Computed values

| Crystal | Space group | Functional | Theoretical band gap [eV] |
|---|---|---|---|
| LaCuAuGa2 | I-4m2, no. 119 | vdW-DF3-opt1 | 0.0 |
| Hf3Ti2Se7Te3 | P3m1 | LDA | 0.0 |